Simulation summary

According to WC, Co3PbN (space group Pm-3m) has a net magnetic moment of 0.6 μB per atom. According to PBEsol, Cu₂FeSnS₄ (CFTS) (space group Fmm2) (+3% biaxial strain in the (001) plane) has a net magnetic moment of 0.0 μB per atom.